transition-state theory on rev-vdW-DF2//r²SCAN+rVV10 run on amorphous Si3N4 with 4.3 NH2 and 4.3 NH per nm², reaction [C2H3O2]* + Mo(cht)(CO)3 → [C2H3O2]Mo(cht)(CO)2* + CO (Mo(cht)(CO)3 = tricarbonyl(cycloheptatriene)molybdenum) at a full inhibitor layer of acetic acid (bound by AcOH + NH2* → C2H3O2* + NH3; 4.3 per nm²), less one molecule per cell,, 1.16 nm² cell, gas at 10 Pa (remark: not checked against measurements; an unconfirmed saddle; its edge-sharing tetrahedra may be unusually reactive; one patch of a glass that a learned potential made; the slab has a lower form; with estimated vibrations) finished: Ea(from adsorbed state, 250 °C) in the Arrhenius rate law = 1.64 eV, log10 k_fwd (k_fwd in s⁻¹, adsorbed reactant) at 250 °C = -3.1, log10(k_−1/s⁻¹) for the reverse step at 250 °C = 6.0, log10 of the reactive sticking coefficient at 250 °C = -15.0
HSE06 on r²SCAN geometries run on melt-quenched amorphous InGaZnO4 (quench rate 270 K/ps), O atom (bonded to 1 Ga and 2 Zn; 3.03 Å from the defect) at an O vacancy (charge 0; the missing O was bonded to 1 In, 1 Ga and 2 Zn; nearest metals Zn at 1.8 Å, Ga at 1.9 Å, In at 2.0 Å, Zn at 2.5 Å and Zn at 3.7 Å) (remark: such values missed their lab check; a learned potential made the glass) finished: ¹⁷O NMR quadrupolar coupling parameter C_Q = -5.59 MHz
a collision-limit estimate on r²SCAN-D4//PBE0-D3(BJ) run on gas-phase reaction AuMe(PF3) → AuMe + PF3 (remark: not checked against measurements) finished: log10 of an upper bound on the high-pressure rate constant in s⁻¹ at 200 °C = 0.7, log10 of an upper bound on the high-pressure rate constant in s⁻¹ at 300 °C = 3.7, log10 of an upper bound on the high-pressure rate constant in s⁻¹ at 400 °C = 5.8
LAK on r²SCAN geometries run on indium zinc oxide (amorphous, 5 In per 1 Zn), In atom (bonded to 6 O; 3.11 Å from the defect) at interstitial H (charge -1; as H on metal; nearest metals In at 1.8 Å, In at 2.6 Å, In at 2.7 Å, In at 3.0 Å and In at 3.1 Å) (remark: such values missed their lab check, which had only other elements; a learned potential made the glass; usually not the lowest form at this charge) finished: C_Q (e²qQ/h) of ¹¹⁵In = 231 MHz
harmonic transition-state theory on r²SCAN+rVV10//rev-vdW-DF2 run on *Mo(CO)6 → *Mo(CO)5 + *CO on Mo(110) (CO precoverage 4.6 nm⁻²), supercell area of 1.75 nm² (remark: the same calculation in rev-vdW-DF2 missed its lab check on clean surfaces' barriers; the barrier may be too high, as the path starts above the reactants' lowest state; may be too fast, as any rise to the separated fragments isn't counted) finished: lg(k_fwd/s⁻¹) at 200 °C = 8.3, lg(k_fwd/s⁻¹) at 300 °C = 9.1, lg(k_fwd/s⁻¹) at 400 °C = 9.6, common logarithm of the reaction probability per surface collision from the gas phase at 300 °C, layer blocking not included = 0.0
r²SCAN run on zinc oxide, Li–Mg defect pair (Li_Zn–Mg_Zn), charge -1, atom: Mg with 4 O at 1.92 to 1.98 Å, part of the defect finished: Mg Bader charge q (ground state) = 1.66 e
HSE06 ΔSCF on r²SCAN geometries run on Ga2O3 (amorphous), O atom (of those within 4 Å) whose 1s level changes most at an O vacancy holding one H (charge -1; with two electrons trapped on metals) (remark: not checked against measurements; a learned potential made the glass; some sites include a lasting rearrangement of the glass; most sites are probably less stable than at charge +1) finished: 1σ spread of the O 1s core-level binding-energy shift over 12 sites = 0.59 eV
a collision-limit estimate on CCSD(T)//PBE0-D3(BJ) run on gas-phase reaction ReCp(CO)2(SMe2) → ReCp(CO)(SMe2) + CO (remark: not checked against measurements) finished: log10 of an upper bound on the high-pressure rate constant in s⁻¹ at 200 °C = -10.9, log10 of an upper bound on the high-pressure rate constant in s⁻¹ at 300 °C = -5.8, log10 of an upper bound on the high-pressure rate constant in s⁻¹ at 400 °C = -2.2